Calculated properties

compound	space group	system	method	remark	highest optical phonon frequency at Γ [1/cm]
alpha-Zr	P63/mmc, hexagonal	+3% biaxial strain in the (10-10) plane	r2SCAN meta-GGA	without LO-TO splitting	115
tetragonal NbW2Re intermetallic	P4mm, tetragonal	-	PET-OMat-S (machine-learned potential)	without LO-TO splitting	244
ScInO3	R3c	-	DFT (PBE)	without LO-TO splitting	606
ZrPI	-	nanosheet, +1% biaxial strain in its plane	DFT-LDA	without LO-TO splitting	321
trigonal yttrium indium gallium selenide (Y2InGaSe6)	P-3m1, trigonal	-	PET-MAD-S 1.6 (machine-learned potential)	without LO-TO splitting	275
trigonal magnesium calcium zinc oxide (MgCaZnO3)	P3m1, trigonal	-	DFT (PBEsol)	without LO-TO splitting	609
SnSiO4	Imm2	-	MACE-MPA-0+D3(BJ) (machine-learned potential)	without LO-TO splitting	1034
PbCuS2	P4/mmm	-	DFT-LDA	without LO-TO splitting	321